With DFT (r2SCAN), we obtain for P-decorated Σ5 (210)[001] symmetric tilt GB in face-centred cubic Cu (1.17 solute atoms per nm²) (remark: this method missed its lab check) a segregation energy at the most stable site, relative to the most stable site in bulk Cu (negative = bound) of -0.90 eV.